Computed values

r²SCAN gives the (011) surface of Ni-Au-In compound NiAuIn (Imma, #74) a r2SCAN E_ads(H2, molecular) of -0.23 eV.
r²SCAN gives the (-111) surface of lanthanum iridium silicide (La27Ir17Si) (P1, #1) a specific surface energy of 0.8 J/m2.
r²SCAN predicts that ZnCN2 (I-42d, #122) has a D_calc of 3.34 g/cc, an energy above the convex hull of competing phases of -132 meV per atom and an E_coh per atom of 4.80 eV atom⁻¹.
r²SCAN gives the (104) surface of Ti-Mn-Ru compound Ti4MnRu3 (P4/mmm, #123) a workfunction of 4.5 eV.